Calculated properties

We ran HSE06 on a (001)-oriented surface of intermetallic Ti₄NiAl₇ (Immm, No. 71) (film 12.0 angstroms in thickness) and found that its workfunction is 4.25 eV. We ran HSE06 on the (11-20) surface of IrRhNi2Al4 (R-3m) (4.2 Å film) and found that its workfunction is 4.88 eV.